Computed values

Compound; Space group; Theory; Result
AlSc6Te2; P-62m; DFT-r2SCAN; "interband imaginary permittivity ε″ at 0.5 eV 49; interband imaginary permittivity ε″ at 0.75 eV 27; interband imaginary permittivity ε″ at 1 eV 17; interband imaginary permittivity ε″ at 1.25 eV 21; interband imaginary permittivity ε″ at 1.5 eV 21; interband imaginary permittivity ε″ at 2 eV 15"
Hf2MoZn; P4/mmm; DFT-r2SCAN; "interband imaginary permittivity ε″ at 3 eV 23; interband imaginary permittivity ε″ at 5 eV 7.7"
CoHf6Pt2; Amm2; DFT-r2SCAN; "interband imaginary permittivity ε″ at 0.5 eV 102; interband imaginary permittivity ε″ at 0.75 eV 64; interband imaginary permittivity ε″ at 1 eV 47; interband imaginary permittivity ε″ at 1.25 eV 33; interband imaginary permittivity ε″ at 1.5 eV 24; interband imaginary permittivity ε″ at 2 eV 18"
CoCuIrS4; Imma; DFT-r2SCAN; "interband imaginary permittivity ε″ at 0.5 eV 29; interband imaginary permittivity ε″ at 0.75 eV 13; interband imaginary permittivity ε″ at 1 eV 5.9; interband imaginary permittivity ε″ at 1.25 eV 7.8; interband imaginary permittivity ε″ at 1.5 eV 9.0; interband imaginary permittivity ε″ at 2 eV 11"
Ag2Au3; C2/m; DFT-r2SCAN; "interband imaginary permittivity ε″ at 3 eV 5.8; interband imaginary permittivity ε″ at 5 eV 4.3"
Ba3Rh4Sn4; I-43m; DFT-r2SCAN; "interband imaginary permittivity ε″ at 3 eV 9.9; interband imaginary permittivity ε″ at 5 eV 4.9"
Ga2Ge2Sr3; C2/m; DFT-r2SCAN; "interband imaginary permittivity ε″ at 3 eV 13; interband imaginary permittivity ε″ at 5 eV 6.8"
Y3Rh2Ga; P4/mmm; DFT-r2SCAN; "interband imaginary permittivity ε″ at 0.5 eV 55; interband imaginary permittivity ε″ at 0.75 eV 48; interband imaginary permittivity ε″ at 1 eV 42; interband imaginary permittivity ε″ at 1.25 eV 27; interband imaginary permittivity ε″ at 1.5 eV 19; interband imaginary permittivity ε″ at 2 eV 12"
Cu2La3Sn7; Cmmm; DFT-r2SCAN; "interband imaginary permittivity ε″ at 0.5 eV 96; interband imaginary permittivity ε″ at 0.75 eV 67; interband imaginary permittivity ε″ at 1 eV 46; interband imaginary permittivity ε″ at 1.25 eV 38; interband imaginary permittivity ε″ at 1.5 eV 28; interband imaginary permittivity ε″ at 2 eV 21"
AgCuZr2; Pmma; DFT-r2SCAN; "interband imaginary permittivity ε″ at 0.5 eV 8.0; interband imaginary permittivity ε″ at 0.75 eV 11; interband imaginary permittivity ε″ at 1 eV 19; interband imaginary permittivity ε″ at 1.25 eV 24; interband imaginary permittivity ε″ at 1.5 eV 27; interband imaginary permittivity ε″ at 2 eV 27"
Cu2Ge2LaMg; P-3m1; DFT-r2SCAN; "interband imaginary permittivity ε″ at 3 eV 14; interband imaginary permittivity ε″ at 5 eV 10"
NiRh2Sn4; R-3m; DFT-r2SCAN; "interband imaginary permittivity ε″ at 0.5 eV 56; interband imaginary permittivity ε″ at 0.75 eV 55; interband imaginary permittivity ε″ at 1 eV 29; interband imaginary permittivity ε″ at 1.25 eV 17; interband imaginary permittivity ε″ at 1.5 eV 16; interband imaginary permittivity ε″ at 2 eV 15"
Au2COSc6; Fm-3m; DFT-r2SCAN; "interband imaginary permittivity ε″ at 0.5 eV 42; interband imaginary permittivity ε″ at 0.75 eV 16; interband imaginary permittivity ε″ at 1 eV 15; interband imaginary permittivity ε″ at 1.25 eV 13; interband imaginary permittivity ε″ at 1.5 eV 11; interband imaginary permittivity ε″ at 2 eV 17"
DyGe6Mn6; P6/mmm; DFT-r2SCAN; "interband imaginary permittivity ε″ at 3 eV 18; interband imaginary permittivity ε″ at 5 eV 13"
C2La2Te; C2/c; DFT-r2SCAN; "interband imaginary permittivity ε″ at 3 eV 3.8; interband imaginary permittivity ε″ at 5 eV 7.0"
Ca2YPt9; R-3m; DFT-r2SCAN; "interband imaginary permittivity ε″ at 0.5 eV 72; interband imaginary permittivity ε″ at 0.75 eV 58; interband imaginary permittivity ε″ at 1 eV 49; interband imaginary permittivity ε″ at 1.25 eV 41; interband imaginary permittivity ε″ at 1.5 eV 35; interband imaginary permittivity ε″ at 2 eV 21"
Rh2ScSi; I4/mmm; DFT-r2SCAN; "interband imaginary permittivity ε″ at 3 eV 13; interband imaginary permittivity ε″ at 5 eV 14"
La3Rh3Sn; Cmcm; DFT-r2SCAN; "interband imaginary permittivity ε″ at 3 eV 16; interband imaginary permittivity ε″ at 5 eV 8.5"
Mo2SiV; Ama2; DFT-r2SCAN; "interband imaginary permittivity ε″ at 3 eV 27; interband imaginary permittivity ε″ at 5 eV 10"
AgBiSe3; Cmcm; r2SCAN+rVV10; "interband imaginary permittivity ε″ at 0.5 eV 21; interband imaginary permittivity ε″ at 0.75 eV 21; interband imaginary permittivity ε″ at 1 eV 16; interband imaginary permittivity ε″ at 1.25 eV 20; interband imaginary permittivity ε″ at 1.5 eV 19; interband imaginary permittivity ε″ at 2 eV 13"
Lu2Ni2In; P4/mbm; DFT-r2SCAN; "interband imaginary permittivity ε″ at 0.5 eV 73; interband imaginary permittivity ε″ at 0.75 eV 59; interband imaginary permittivity ε″ at 1 eV 36; interband imaginary permittivity ε″ at 1.25 eV 35; interband imaginary permittivity ε″ at 1.5 eV 25; interband imaginary permittivity ε″ at 2 eV 17"
Y3Ir8Zn; R3m; DFT-r2SCAN; "interband imaginary permittivity ε″ at 3 eV 13; interband imaginary permittivity ε″ at 5 eV 7.9"
Sc2Pt2Zn3; C2/m; DFT-r2SCAN; "interband imaginary permittivity ε″ at 0.5 eV 83; interband imaginary permittivity ε″ at 0.75 eV 55; interband imaginary permittivity ε″ at 1 eV 35; interband imaginary permittivity ε″ at 1.25 eV 28; interband imaginary permittivity ε″ at 1.5 eV 21; interband imaginary permittivity ε″ at 2 eV 15"
CuSi3Y2; P6/mmm; DFT-r2SCAN; "interband imaginary permittivity ε″ at 0.5 eV 27; interband imaginary permittivity ε″ at 0.75 eV 14; interband imaginary permittivity ε″ at 1 eV 14; interband imaginary permittivity ε″ at 1.25 eV 19; interband imaginary permittivity ε″ at 1.5 eV 23; interband imaginary permittivity ε″ at 2 eV 25"
AgS8Ti4; R-3m; DFT-r2SCAN; "interband imaginary permittivity ε″ at 3 eV 4.6; interband imaginary permittivity ε″ at 5 eV 8.2"
Ag3AlTe4; I-42m; r2SCAN+rVV10; "interband imaginary permittivity ε″ at 0.5 eV 39; interband imaginary permittivity ε″ at 0.75 eV 25; interband imaginary permittivity ε″ at 1 eV 9.3; interband imaginary permittivity ε″ at 1.25 eV 4.1; interband imaginary permittivity ε″ at 1.5 eV 2.6; interband imaginary permittivity ε″ at 2 eV 0.96"
Ta5AlP2; I4/mcm; DFT-r2SCAN; "interband imaginary permittivity ε″ at 0.5 eV 76; interband imaginary permittivity ε″ at 0.75 eV 48; interband imaginary permittivity ε″ at 1 eV 32; interband imaginary permittivity ε″ at 1.25 eV 25; interband imaginary permittivity ε″ at 1.5 eV 24; interband imaginary permittivity ε″ at 2 eV 23"
Y2NiZn7; P-4m2; DFT-r2SCAN; "interband imaginary permittivity ε″ at 3 eV 6.9; interband imaginary permittivity ε″ at 5 eV 7.5"
Ac2HgO2; I4/mmm; r2SCAN+rVV10; "interband imaginary permittivity ε″ at 3 eV 1.8; interband imaginary permittivity ε″ at 5 eV 4.8"
GaLaSi; P3m1; DFT-r2SCAN; "interband imaginary permittivity ε″ at 0.5 eV 52; interband imaginary permittivity ε″ at 0.75 eV 40; interband imaginary permittivity ε″ at 1 eV 34; interband imaginary permittivity ε″ at 1.25 eV 27; interband imaginary permittivity ε″ at 1.5 eV 22; interband imaginary permittivity ε″ at 2 eV 17"
Ag4Ba5Mg4; I4/m; DFT-r2SCAN; "interband imaginary permittivity ε″ at 3 eV 6.5; interband imaginary permittivity ε″ at 5 eV 2.9"
Ge3Ru2Sc3; Cmcm; DFT-r2SCAN; "interband imaginary permittivity ε″ at 0.5 eV 19; interband imaginary permittivity ε″ at 0.75 eV 32; interband imaginary permittivity ε″ at 1 eV 33; interband imaginary permittivity ε″ at 1.25 eV 28; interband imaginary permittivity ε″ at 1.5 eV 22; interband imaginary permittivity ε″ at 2 eV 14"